Calculated properties

Within TASK, lithium at the gold position in AuRuNb<sub>6</sub> (space group Pm-3, #200) (1 in 4) is found to have a density of states within about 0.4 eV of the Fermi level of 0.698 states/eV per atom.
The (11-20) facet of ordered MgSe<sub>0.5</sub>Te<sub>0.5</sub> (space group R-3m, #166) (12.1 Å film) was studied in hybrid DFT (HSE06), where its surface energy equals 0.55 J/m².
Within TM, the (111) facet of cobalt (space group Fm-3m, #225) (14.0 Å film) is found to have a magnetic moment of 1.72 μB per atom.
Germanium at the arsenic position (next to 2 As and 8 V) in V<sub>5</sub>As<sub>3</sub> (space group C2/c, #15) (1 in 12) was studied in DFT (r2SCAN) (remark: doubtful: the average over energy may be far from the value at the Fermi level itself, and can even change the other way), where its density of states within about 0.4 eV of the Fermi level equals 0.696 states/eV per atom.
The (110) surface of Y3Cu2Al (space group P4/mmm) (9.7 Å film) was studied in hybrid DFT (HSE06), where its calculated band gap equals 0.00 eV.
Within TM, Al<sub>2</sub>Mn<sub>4</sub>TiTa (space group P4/mmm, #123) (remark: doubtful) is found to have a calculated band gap of 0.00 eV.
Within DFT (r2SCAN), the (11-20) surface of W4C3 (space group R-3m) (6.0 Å film) is found to have a density of states within about 0.2 eV of the Fermi level of 0.478 states/eV per atom.
Within DFT (r2SCAN), GaV<sub>4</sub>Ta<sub>4</sub>Ge<sub>3</sub> (space group P2/m, #10) is found to have a density of states within about 0.4 eV of the Fermi level of 0.646 states/eV per atom, a shear modulus (Hill average) of 103.6 GPa, a Young's modulus (Hill average) of 265.2 GPa, an energy of mixing from TaVGa and TaVGe in the Imma structure of -10.76 meV/atom, a Poisson's ratio (Hill average) of 0.280 and a longitudinal speed of sound in a polycrystal of 5.502 km/s.